{"compound": "SnGeSe2", "space_group": "P4/mmm", "method": "HSE06", "remark": "doubtful: it includes the strain energy of another functional's geometry", "mixing energy relative to SnSe and GeSe in the Fm-3m structure [meV per atom]": -5.279}